DFT (r2SCAN) run on Ir (Fm-3m, #225), pure shear stress on the (111) plane in the [1-10] direction (remark: past the first instability in r2SCAN) finished: strain normal to the shear plane at 12.2% shear strain = 1.3 %, strain normal to the shear plane at 14% shear strain = 1.7 %, strain normal to the shear plane at 15.8% shear strain = 2.2 %, strain normal to the shear plane at 17.5% shear strain = 2.8 %
LDA on r2SCAN geometries run on BeSe (F-43m, #216), intrinsic-type stacking fault on the (111) plane finished: planar fault energy = 28.2 mJ/m²
HSE06 (partly with r2SCAN force constants) + T-matrix and Boltzmann transport run on zinc-blende BP (F-43m), Ru on B's site, charge +1, no free-carrier scattering (remark: the same calculation in r2SCAN missed its lab check on dopants that give free carriers; from a small supercell, whose images affect the defect strongly) finished: lattice thermal conductivity at 300 K for a defect concentration of 1 × 10¹⁷ cm⁻³ = 528 W m⁻¹ K⁻¹, κ_ph (T = 300 K, n_def = 1 × 10¹⁸ cm⁻³) = 488 W m⁻¹ K⁻¹, lattice thermal conductivity (LTC) with 1 × 10^19 defects/cm^3 at T = 300 K = 361 W m⁻¹ K⁻¹, phononic thermal conductivity at 300 K with 1 × 10²⁰ defects per cubic centimeter = 161 W m⁻¹ K⁻¹, lattice thermal conductivity κ_L (300 K, 1e21 defects/cm³) = 47.5 W m⁻¹ K⁻¹
hybrid DFT (HSE06) run on single oxygen vacancy co-decorated with H and F near the amorphous SiO2/amorphous InGaZnO4 heterointerface, 0.8 Å from interface 1 on the amorphous InGaZnO4 side (remark: one site in one model) finished: spin-only total magnetic moment of the supercell, charge state +2 = 0.00 Bohr magnetons